Computed values

We ran DFT-r2SCAN on PaFeBi in F-43m and found that its largest atomic moment is 1.31 μB and its magnetisation is 0.00 T.
When ZnCo3S4 in I-42m is calculated with DFT-r2SCAN, the largest atomic moment is 2.24 μB, the magnetisation is 0.00 T and the lead of parallel spins over the best other order is -161 meV per magnetic atom.